K3LuSi2O7 (P63/mmc)
functional: an optimally tuned hybrid (PBE-based)
optimally tuned αSR: 34.8 %
spread of the Wannier function used for tuning: 1.01 Å²

NaCaAs (Pnma)
functional: an optimally tuned hybrid (PBE-based)
optimally tuned αSR: 30.3 %
spread of the Wannier function used for tuning: 3.33 Å²

ZrS2Cl2 (No. 2)
functional: an optimally tuned hybrid (PBE-based)
optimally tuned αSR: 27.0 %
spread of the Wannier function used for tuning: 2.20 Å²

SnThCl6 (No. 174)
functional: an optimally tuned hybrid (PBE-based)
optimally tuned αSR: 37.5 %
spread of the Wannier function used for tuning: 2.35 Å²

Sc2O2Se (P-3m1)
functional: an optimally tuned hybrid (PBE-based)
optimally tuned αSR: 31.9 %
spread of the Wannier function used for tuning: 2.41 Å²

ScNa3Br6 (No. 148)
functional: an optimally tuned hybrid (PBE-based)
optimally tuned αSR: 49.2 %
spread of the Wannier function used for tuning: 1.72 Å²

Pb2CaO2Br2 (No. 12)
functional: an optimally tuned hybrid (PBE-based)
optimally tuned αSR: 18.4 %
spread of the Wannier function used for tuning: 2.63 Å²

rhombohedral perovskite CsGeCl3
functional: an optimally tuned hybrid (PBE-based)
optimally tuned αSR: 42.3 %
spread of the Wannier function used for tuning: 1.66 Å²

PdMgF6 (No. 148)
functional: an optimally tuned hybrid (PBE-based)
optimally tuned αSR: 38.4 %
spread of the Wannier function used for tuning: 3.16 Å²

Zn4SiTe6 (C222)
functional: an optimally tuned hybrid (PBE-based)
optimally tuned αSR: 32.7 %
spread of the Wannier function used for tuning: 3.28 Å²

Ca3Bi2Cl12 (P312)
functional: an optimally tuned hybrid (PBE-based)
optimally tuned αSR: 41.4 %
spread of the Wannier function used for tuning: 1.34 Å²

K3Cu3Se2S (Cmcm)
functional: an optimally tuned hybrid (PBE-based)
optimally tuned αSR: 39.9 %
spread of the Wannier function used for tuning: 2.49 Å²

Cs4ICl3 (No. 229)
functional: an optimally tuned hybrid (PBE-based)
optimally tuned αSR: 48.9 %
spread of the Wannier function used for tuning: 3.37 Å²

K2NaInO3 (Cmme)
functional: an optimally tuned hybrid (PBE-based)
optimally tuned αSR: 26.2 %
spread of the Wannier function used for tuning: 1.18 Å²

RhF3 (No. 167)
functional: an optimally tuned hybrid (PBE-based)
optimally tuned αSR: 21.3 %
spread of the Wannier function used for tuning: 2.02 Å²

cubic HfSrO3 (No. 221)
functional: an optimally tuned hybrid (PBE-based)
optimally tuned αSR: 27.5 %
spread of the Wannier function used for tuning: 1.28 Å²